DFT results

cubic MgO in Fm-3m was studied in PBE, where its theoretical minimum vertical band gap equals 4.488 eV. Experimentally, MgO (Fm-3m) has a band gap of 7.6 eV.